DFT results

PET-OMat-S (machine-learned potential) predicts that Pd6Si [P4/mmm] has an E<sub>f</sub> of -0.35 eV/atom.
PBEsol predicts that ZnTe [P4<sub>2</sub>/mnm] (+3% shear strain between [110] and [001]) has a strong-absorption edge at α = 10 × 10⁴ cm⁻¹ of 2.565 eV, an optical reflectivity at a wavelength of 589 nm of 29.75 %, a refractive index at a wavelength of 589 nm of 3.381, a 589 nm extinction coefficient of 0.238, a refractive index at a wavelength of 193 nm of 1.248 and a 193 nm extinction coefficient of 2.366. Experimentally, unstrained ZnTe (F-43m) has a refractive index of 3.1 (300 K, near band gap, long-wavelength side).
HSEsol gives C<sub>4</sub>Cl<sub>6</sub>Ge<sub>2</sub>O<sub>4</sub>Ru [P2<sub>1</sub>/c] (at 3 GPa) a calculated electronic band gap of 4.26 eV.
PBEsol gives TiTe3Se [Ama2] an E<sub>f</sub> of -0.50 eV/atom.
HSEsol predicts that In<sub>4</sub>Al<sub>2</sub>NAs<sub>5</sub> [P3m1] has a calculated electronic band gap of 0.00 eV.
PET-MAD-S 1.6 (machine-learned potential) predicts that NaHgTe [C2/m] (remark: doubtful: it relaxed to a cell whose proportions differ from the given one's by over 8%; without LO-TO splitting) has a highest optical phonon frequency at Γ of 199 1/cm.
r2SCAN gives CuInSb [I4mm] (on the lattice of AgInSb) a DOS within ~0.2 eV of E<sub>F</sub> of 0.444 states/eV per atom.
PBEsol gives VCo3Pd2 [C2/m] (on the lattice of VCo3Ni2) a nearest-neighbor distance averaged over all atoms of 2.427 Å and an average of the 12 shortest interatomic distances from the Pd site of 2.467 Å.
vdW-DF-cx gives MnCu<sub>3</sub>Te<sub>2</sub>Se<sub>2</sub> [Cmm2] (remark: doubtful: it includes the strain energy of another functional's geometry) an E<sub>f</sub> of -0.13 eV/atom.
SevenNet-0 (machine-learned potential) predicts that B<sub>2</sub>CSe [I-42d] has an elastic stiffness c44 of 147.8 GPa, a Poisson's ratio (Voigt–Reuss–Hill average) of 0.246, a polycrystalline longitudinal sound velocity of 8.132 km/s, a polycrystalline transverse sound velocity of 4.717 km/s and a Debye temperature from elastic constants of 724.9 K.
HSE06+D3(BJ) gives C26H17F2NO4 [P-1] (at 4 GPa) (remark: doubtful: the cell isn't fully relaxed) a calculated electronic band gap of 3.63 eV.
PBEsol predicts that Au<sub>4</sub>In<sub>3</sub>Sb<sub>3</sub> [P3m1] has a DOS within ~0.2 eV of E<sub>F</sub> of 0.367 states/eV per atom.
PBEsol gives Zr<sub>2</sub>RuGe<sub>2</sub> [P4/mbm] (-1% uniaxial strain along [110]) a volume of 17.0 Å^3/atom.
MS-PBEl predicts that Ba<sub>2</sub>BiSb<sub>3</sub>S<sub>8</sub> [Cm] (remark: doubtful: it includes the strain energy of another functional's geometry) has an E<sub>f</sub> of -0.76 eV/atom.
PBEsol predicts that Ca<sub>3</sub>FeNb<sub>2</sub>O<sub>9</sub> [P-3m1] has a length of lattice vector a of 5.566 Å, a cell parameter along the c axis of 6.847 Å, a calculated density of 4.573 g cm⁻³, a nearest-neighbor distance averaged over all atoms of 2.107 Å, a minimum first-shell distance around Fe of 1.981 Å and a longest Fe bond length in the first coordination shell of 1.981 Å.
r²SCAN+rVV10 gives MoPb2S4Se2 [P-3m1] a calculated density of 6.197 g cm⁻³, a nearest-neighbor distance averaged over all atoms of 2.584 Å, a length of lattice vector a of 3.513 Å, a cell parameter along the c axis of 19.97 Å and an average of the 6 shortest interatomic distances from the Pb site of 3.059 Å.
PBEsol+DMFT predicts that Fe<sub>2</sub>WCSn [P4/mmm] (on the lattice of Fe2CrCSn) has a largest paramagnetic-state d-shell local moment at long times of 1.317 μ_B, a largest instantaneous d-shell moment m<sub>inst</sub> of 2.042 μ_B and a mass enhancement factor of 3.600.
rVV10 gives C<sub>8</sub>H<sub>6</sub>I<sub>4</sub> [P-1] (at 1.5 GPa) a volume of 15.2 Å^3/atom.
PET-OMat-S (machine-learned potential) gives TiAu<sub>5</sub>As [P4/mmm] (remark: without LO-TO splitting) a highest optical phonon frequency at Γ of 189 1/cm.
r2SCAN gives Mg2IrO4 [P2/m] an incompressibility of 145 GPa.
r2SCAN gives chalcopyrite AgGaSe2 [I-42d] (+3.38% shear strain between [001] and [110]) a median optical excitation energy of 4.828 eV, an energy relative to the unstrained structure of 1.895 meV atom⁻¹ and a shear stress τ of 0.738 GPa.
PBEsol gives Ti3Rh4Ni [P4/mmm] a calculated electronic band gap of 0.00 eV.
HISS predicts that a sheet of NpI3 has a calculated electronic band gap of 2.77 eV.
r²SCAN+D3(BJ) predicts that ordered GaTe<sub>0.25</sub>Se<sub>0.75</sub> [Cm] has an E<sub>f</sub> of -0.60 eV/atom.
rev-vdW-DF2 gives ordered PdTe<sub>0.5</sub>Se<sub>1.5</sub> [Pc] an E<sub>f</sub> of -0.27 eV/atom.
r2SCAN predicts that Ag2NiCuAl6 [Amm2] has a volume of 14.9 Å^3/atom.
PET-OMat-S (machine-learned potential) predicts that Sc<sub>6</sub>MnGeN [F-43m] has a volume of 18.8 Å^3/atom.
PBEsol predicts that CsRbCd<sub>2</sub>Bi<sub>2</sub> [P4mm] has a lowest q = 0 optical phonon frequency ν<sub>opt</sub> (minus sign if imaginary) of 24.78 1/cm.
vdW-DF-cx predicts that ScCsSe2O8 [P-3m1] has an electron effective mass of 0.62 m_0.
WC gives Ag2AsOF5 [Imm2] an electron effective mass of 0.54 m_0.
PET-MAD-S 1.6 (machine-learned potential) predicts that Rb<sub>2</sub>Pb<sub>3</sub>Te<sub>5</sub> [C2/m] (on the lattice of Rb2Ge3Te5) has a shear modulus (VRH average) of 6.72 GPa, a Hill Young's modulus E<sub>H</sub> of 18.39 GPa, a Poisson's ratio (Voigt–Reuss–Hill average) of 0.369, a polycrystalline longitudinal sound velocity of 2.228 km/s, a polycrystalline transverse sound velocity of 1.014 km/s and a Debye temperature from elastic constants of 102.7 K.
TPSS predicts that Hf2ZrPbO8 [P-42m] has an E<sub>f</sub> of -2.86 eV/atom.